DFT results

At the LAK with a full core hole on r2SCAN geometries level, an O atom (of a hydroxyl; neighbours Ga at 1.88 Å (which has 4 O), In at 2.17 Å (5 O); H at 0.977 Å; 0.98 Å from the defect) at interstitial H (charge +1; as a hydroxyl; nearest metals Ga at 2.3 Å, Zn at 2.5 Å, In at 2.6 Å, Ga at 2.8 Å and Zn at 3.4 Å) in underdense amorphous InGaZnO4 of density 5.24 g/cm³ (1 eV broadening applied, energy calibrant: measured ZnO peak) (remark: not checked against measurements; a learned potential made the glass; includes a lasting rearrangement of the glass) shows a X-ray absorption cross-section σ at O K-edge peak 1 of 2 of 1.32 Mb and a maximum cross-section σ_max of O K-edge absorption peak 2 of 2 of 1.12 Mb.